DFT results

Ru3OsGa4Al4 in P4mm, gap: HSE06, wavelength: 365, period: 100, width: 30, height: 170; Meep, on r2SCAN; wire-grid polarizer transmittance at 365 nm: 54 %
Hf3Ni3AlGeAs in C2221; Meep, on r2SCAN with the gap of HSE06; wire-grid polarizer transmittance at 365 nm: 58 %